Calculated properties

rev-vdW-DF2 gives Ir(Me-amd)(CO)2 adsorbed on Ir(111) precovered with 5.6 CO per nm² (1.61 nm² cell, Me-amd: N,N'-dimethylacetamidinate) a shortest Ir_ads–Ir_surf distance of 2.56 angstrom, a nearest-neighbour N_ads–Ir_surf distance of 2.15 angstrom, a nearest-neighbour C_ads–Ir_surf distance of 2.00 angstrom, a largest Ir-N bond length inside the adsorbate of 2.21 angstrom, a largest C-N bond length inside the adsorbate of 1.48 angstrom and a C-C bond length of the adsorbed species of 1.49 angstrom.